[HSE06] CrFeCoGaC (Pmmm, No. 47) (remark: doubtful): energy of mixing from CrCo2GaC and CrFe2GaC in the P4/mmm structure = -7.610 meV/atom